First-principles data

NaGaS2 (I4/mcm) by DFT (r2SCAN) → heat of formation -1.1 eV/atom
tetragonal Cu2SrSi2 (I4/mmm) by DFT-PBE → heat of formation -0.4 eV/atom
monoclinic SnPbK2O3 (P2_1) by DFT (r2SCAN) → heat of formation -1.5 eV/atom
rhombohedral HfCa2P2Br2 (R-3m) by r2SCAN+rVV10 → heat of formation -1.8 eV/atom